DFT results

r2SCAN meta-GGA predicts that an O atom (bonded to 3 In and 1 Zn; 3.31 Å from the defect) at interstitial H (charge +1; as a hydroxyl; nearest metals Ga at 2.3 Å, Ga at 2.4 Å, In at 2.6 Å, Ga at 3.0 Å and Ga at 3.0 Å) in amorphous InGaZnO₄ quenched at 3 K/ps (remark: such values missed their lab check; a learned potential made the glass; the sign means little, as η is near 1) has a NQCC C_Q for ¹⁷O of 2.37 MHz and a ηQ of 0.99.
r2SCAN with semicore states gives an O atom (bonded to 3 In and 1 Zn at 2.07 to 2.30 Å) in amorphous In-Ga-Zn oxide (In:Ga:Zn = 3:1:2) (defect-free, quenched sample 3) (remark: such values missed their lab check; a learned potential made the glass; the sign means little, as η is near 1) a NQCC C_Q for ¹⁷O of -2.30 MHz.